When hexagonal LaRhZn (P-62m) is calculated with LDA (VWN), the DOS within ~0.2 eV of EF is 0.506 states/eV per atom.
When hexagonal Ru7Co3 (P-6m2) is calculated with GGA-PBEsol (remark: doubtful), the total magnetic moment per atom is 0.35 μB/atom.